Calculated properties

Sc₃Y₂N₅ in #139 was studied in PET-OMAD-S (machine-learned potential), where its lowest optical phonon at the zone centre (negative if imaginary) equals 119.2 cm⁻¹.